Compound & Symmetry & Case & Method & Remark & Work function φ [eV] \\
\hline
Zr6N2O & Pnnm & (001) surface, 14.6 Å film & HSE06 & - & 2.91 \\
Sc6O5 & C2/m & (010) surface, 14.1 Å film & PBEsol & - & 2.86 \\
neptunium diarsenide & P4/nmm & (100) facet, 3.9 Å thick & r2SCAN & - & 4.76 \\
Mo2SSeTe2 & - & Bi substituting for Se in a sheet, 1 in 6 & PBEsol & doubtful & 4.95 \\
NiAuSnBi & P3m1 & (11-20) facet, 8.4 Å thick & optPBE-vdW & - & 4.59 \\
V$_5$Cr & Cmmm & (100) facet, 10.4 Å thick & MS-PBEl & - & 4.58 \\
V2RhPd2 & I4/mmm & (101) surface, 8.0 Å film & r2SCAN & doubtful & 4.37 \\
Ni$_2$AgSn$_4$ & R-3m & (0001) facet, 8.8 Å thick & r²SCAN+rVV10 & - & 4.31 \\
YInSe$_3$ & P3m1 & atomically thin sheet, 2-layer-thick film & LDA & doubtful & 6.89 \\
WMoIrAg & - & (001) film, about 10 Å thick (on the ordered crystal's own axes) & PBEsol & - & 4.33 \\
Zr4CoPt & I422 & (100) surface, 9.7 Å film & HSE06 & - & 2.78 \\
gadolinium tritelluride & - & point defect I$_{Te}$ (6-fold site) in a sheet, substituted fraction x = 1/24 & r2SCAN & doubtful & 5.01 \\
PdPtGe & P63mc & (10-10) surface, 3.5 Å film & PBEsol & doubtful & 4.77 \\
TiV$_5$ & Cmmm & (100) facet, 6.5 Å thick & r2SCAN & - & 4.89 \\
TiRh2Al3 & - & (110) film, about 8 Å thick (on the ordered crystal's own axes), with Cu for the outermost Al & PBEsol & - & 4.51 \\
TiNb$_2$Si$_6$ & C222 & (001) facet, 6.6 Å thick & r2SCAN & - & 3.95 \\